Simulation summary

According to rev-vdW-DF2//r²SCAN+rVV10, EtSH adsorbed on bare Si(111), with adatoms and rest atoms (2×2) (adsorbed as the whole molecule, 0.65 per square nanometre) (remark: the same calculation in r2SCAN+rVV10 missed its lab check; at best metastable, as a reacted form is lower in r2SCAN+rVV10) has an E_ads (negative for stable adsorption) of -0.68 eV. At the HSE06-D3(BJ)//r²SCAN+rVV10 level, the reaction In(CH3)2* → InCH3* + CH3* (decomposition of an adsorbed fragment; the group's CH3 moves to a surface Ge atom that is three or more bonds from its site, and its In atom bonds to a surface Ge atom that is two bonds from its site) at the two atoms of one dimer (Ge-In(CH3)2 and Ge-CH3) on otherwise clean Ge(001)-(2×1) surface (lateral cell area of 2.56 nm²) (remark: r2SCAN+rVV10 missed its lab check on barriers; the reference surface relaxed to a lower form) shows an activation energy of 0.62 eV and a backward reaction barrier of 1.27 eV. According to optB88-vdW//rev-vdW-DF2, Ir(100) bearing a layer of Ir adatoms (lateral cell area: 1.19 nm²) (remark: not checked against measurements) has an average formation energy per adsorbate at a coverage of 0.8 nm⁻², relative to bulk Ir of 0.74 eV and an average formation energy per adsorbate at a coverage of 13.4 nm⁻², relative to bulk Ir of -0.03 eV. At the LAK on r²SCAN geometries level, an In atom (neighbours O at 2.08, 2.11, 2.13 and 2.18 Å; H at 1.84 Å; nearest metal Zn at 3.27 Å; 1.84 Å from the defect) at an O vacancy holding one H (charge -1; as H on metal; the missing O was bonded to 4 In; nearest metals In at 1.9 Å, In at 2.1 Å, In at 2.4 Å, In at 2.9 Å and Ga at 3.5 Å) in a-InGaZnO (In:Ga:Zn = 3:2:1) (remark: such values missed their lab check, which had only other elements; a learned potential made the glass; it may ionize in a larger cell; metals trap two of the electrons, and in HSE06 such forms are almost never as stable as charge +1) shows a nuclear quadrupole interaction constant C_Q(¹¹⁵In) of -53 MHz and an asymmetry parameter of the nuclear quadrupole interaction of 0.49. At the HSE06 band edges on the r²SCAN+rVV10 line-up level, a wurtzite Al0.75Y0.25N(0001) capacitor with short-circuited Mo(110) electrodes (8 cation layers, ordered zigzag-chain alloy, bcc Mo electrodes lattice-matched to the film, monodomain) (remark: this method missed its lab check; the electrode is strained by up to 5.1%; an interface reacted) shows an n-type SBH (polarization away from the interface) of 0.95 eV, a Φ_n (P pointing toward the interface) of 1.69 eV, an E_F − E_V at the interface that the polarisation points away from of 3.09 eV and a p-type Schottky barrier with polarisation pointing towards the interface of 2.36 eV. At the ωB97M-V/SMD//B3LYP-D4 level, the initial intermediate of water attack, assisted by H3PO4, on the Si-O bond in SiF3-OSiF3, a cluster model for SiO2, in aqueous solution (3 further explicit waters, etchant at 1 mol/L, associative path; at this point: adduct) shows a WBI(Si–O_leaving) of 0.63, an IAO atomic charge at the Si centre of 2.06 e and an IAO partial charge of the leaving oxygen atom of -1.03 e. According to RPBE//r²SCAN+rVV10, the reaction H2O → OH* + H* (dissociative adsorption) on clean (0001) surface of Co (lateral cell area of 0.84 nm²) (remark: not checked against measurements) has a ΔE_ads before reaction (negative if bound) of -0.04 eV and a ΔE_rxn from the separated reactants to the product of -0.28 eV. At the r²SCAN ΔSCF on r²SCAN+rVV10 geometries level, a surface Ti atom (bonded to H and 5 N; 0.1 Å above the adsorbate-free surface's top heavy atom) beside the adsorbed product of the step MeOH → OMe* + H* (MeOH dissociates at a bond to H) on clean TiN(100) (adsorption density 0.86 nm⁻²) (remark: its lab check passed, but had no case like this; the program warned about the relaxation's electronic state; its calibration, in a metal, may not carry over; the product may have lower forms) shows a Ti 2p3/2 core-level binding energy (CLBE, Fermi-level reference, aligned to one measured peak) of 455.04 eV. According to r²SCAN on HSE06 geometries, Pt_i in GaN (charge state +1, total spin 1/2, approximate point group C1) has a net spin magnetization summed over all Ga sites of 0.01 electrons, a net spin magnetization summed over all N sites of 0.68 electrons and a net spin magnetization summed over all Pt sites of 0.31 electrons. At the HSE level, Zr_Al-Sc_Al in AlN (charge 0, spin 1/2, about C1 symmetry, nucleus: Zr with 4 N at 2.04 to 2.12 Å, part of the defect and with the most spin) (remark: hardly checked against measurements for such a metal; much of the isotropic part may be the PAW potential's error; the isotropic part is numerically unsure by about 3 MHz; the orbital term is left out, and may be large; the isotropic part lacks core polarization) shows an isotropic ⁹¹Zr HFCC of -37.0 MHz. At the r²SCAN level, an O atom (bonded to 2 In and 1 Ga; 2.54 Å from the defect) at an O vacancy (charge +2; the missing O was bonded to 1 In and 2 Ga; nearest metals In at 2.4 Å, Ga at 2.5 Å, Ga at 2.6 Å, Ga at 2.8 Å and Ga at 3.2 Å) in amorphous In-Ga oxide (In:Ga = 1:2) (remark: not checked against measurements; a learned potential made the glass; includes a lasting rearrangement of the glass; without the cell's charged background, about 0.2 eV higher per unit of positive charge; with the core hole its sign may differ) shows an initial-state contribution to the O 1s binding energy shift from the average over O atoms in the defect-free film of -0.29 eV and an initial-state ΔBE(O 1s) vs. the same atom without the defect of 0.39 eV. According to rev-vdW-DF2, the saddle point for F migration into the Ru(0001) surface (the most weakly bound atom of an adsorbed layer of 5.2 F atoms/nm² (3 per cell), with the others left on the surface, between its most stable site on the surface and that 2.15 to 4.3 Å deep) (remark: the saddle leads to a state with a displaced host atom; the saddle leads to a state with another adatom moved) has a F height above the topmost atoms of the clean surface of -1.29 Å, a distance from the fluorine atom to its nearest ruthenium neighbor of 1.96 Å, a nearest-neighbor F–F distance between this atom and the rest of the layer of 3.82 Å and a Bader net atomic charge Q(F) of -0.69 e. According to r²SCAN ΔSCF, Ni_Ti in anatase TiO2 (charge 0, atom: O with 1 Ni at 1.87 Å and 2 Ti at 1.94 Å, 1.9 Å from the defect) (remark: such values missed their lab check; metastable, as the same atoms form a lower defect) has an O 1s core-electron binding energy shift (ΔCEBE) relative to the pristine lattice of 0.09 eV, an initial-state term of ΔE_B(O 1s) (defective minus perfect crystal) of 0.43 eV and a ΔE_B(O 1s) due to final-state effects (vs. the pristine host) of -0.34 eV. According to r²SCAN, Rh on Hf's site in HfZrO4 [Pc] (net spin 1 μB at charge -2 and 0 μB at charge -3, in a metastable form at charge -2) (remark: the host also self-traps holes; such values missed their lab check) has a spectral width of the emission at T = 0 K (h⁺ capture, initial q = -3) of 0.49 eV. At the RPBE//rev-vdW-DF2 level, the reaction CH4* → CH3* + H* on Al-terminated γ-TiAl(110) precovered with 10.2 CH3 per nm² (1.37 nm² cell) (remark: the surface itself rearranges; the layer rearranges into a lower form than its reference; the layer has a lower arrangement that the search missed; counts from the reactant's rearranged layer; may include a further rebuilding of the surface) shows a forward activation barrier from the adsorbed reactant of 3.00 eV. According to RPBE//rev-vdW-DF2, cyclo[CH(SiI)CHCHCHCH] adsorbed on Co/Si-terminated CoSi2(110) (remark: the same calculation in rev-vdW-DF2 missed its lab check) has a formation energy (gas-phase reference states: HI, SiH4, CH4, H2) of 5.78 eV. According to HSE, Co_Ti in tetragonal SrTiO3 [I4/mcm, no. 140] (charge +1, spin 1, about C1 symmetry, nucleus: O with 1 Co at 1.86 Å, 1 Ti at 2.11 Å and 3 Sr at 2.65 to 2.75 Å, 1.86 Å from the atom with the most spin) (remark: a lower, rearranged state exists; some of the distortion may be the host's own) has an integrated p spin density inside the atomic PAW sphere of -0.113 electrons. According to GGA-PBEsol, the band of the antisymmetric Si-N stretch of NH bonded to two Si (mixed with the bend of OH bonded to Si; one mode per cell) at the reacting site after the step O-H* + HfCl4 → O-HfCl3* + HCl on β-Si3N4(0001) with 6.0 OH and 6.0 NH per nm² (1.5 nm² cell) (remark: not checked against measurements; the product may have lower forms) has an infrared intensity per cell for polarization perpendicular to the surface of 0.1 km/mol. At the ωB97M-V//ωB97X-D3(BJ) level, the entrance-channel complex of the gas-phase CoH(PF3)4 + CH3 → Co(PF3)4 + CH4 abstraction (total electron spin 1/2) (remark: not checked against measurements) shows a ΔH(298 K) relative to separated reactants of -6.7 kJ mol⁻¹. According to HSE06 ΔSCF on r²SCAN+rVV10 geometries, an I atom (in I3Ti; bonded to Ti, and to 2 Hf of the surface) of reacted TiI4 (split into I3Ti (on Hf and O) and I (on Hf)) on clean m-HfO2(-111) (adsorption density 0.76 nm⁻²) (remark: its lab check passed, but had no case like this; other products may be lower) has an I 3d5/2 core-level binding energy (CLBE, from the surface's pre-adsorption vacuum level, aligned to one measured peak) of 624.84 eV. At the r²SCAN-D4//ωB97X-D3(BJ) level, the reactant complex of the gas-phase protolysis MoO2F2 + HN(CH3)2 → MoO2(N(CH3)2)F + HF (singlet) (remark: not checked against measurements) shows a ΔH(298 K) relative to separated reactants of -110.9 kJ mol⁻¹. According to HSE, Ti on La's site in hexagonal La2O3 [P-3m1] (net spin 1 μB at charge 0 and 0 μB at charge -1, in a metastable form at charge -1) (remark: a lower electronic state was found; the host itself traps this carrier about as well) has an acceptor ionization energy (0/-) of 5.01 eV and a (0/-) defect level below the bottom of the conduction band of 0.23 eV. According to HSE, N_O-C_O in monoclinic ZrO2 (charge +2, spin 1/2, on the O site with 3 Zr at a mean 2.09 Å and the O site with 3 Zr at a mean 2.09 Å, about C1 symmetry, nucleus: O with 4 Zr at 2.09 to 2.32 Å, 4.09 Å from the atom with the most spin) has an integrated p spin density inside the atomic PAW sphere of 0.011 electrons. According to DFT-LDA, a bilayer of GaSe-type In2SSe (Se-In-In-S from the bottom) on GaSe-type In2SSe (S-In-In-Se from the bottom) sliding from AbbA BccB to AbbA CaaC stacking (sites lettered from the bottom, anions in capitals) (remark: the same calculation in r2SCAN+rVV10 missed its lab check) has a shear domain wall width (Frenkel-Kontorova model) of 3.47 nm.